crystal	method	remark	result
Σ = 17 [1-10](223) symmetrical tilt boundary in diamond cubic carbon	HSE06	not checked against measurements; a lower structure may exist	EGB 2.628 J/m²
Σ13 (320)[001] symmetric tilt grain boundary in L12 Al3Sc	r2SCAN	not checked against measurements; a lower structure may exist	EGB 0.953 J/m²; interfacial excess volume per unit area 0.49 Å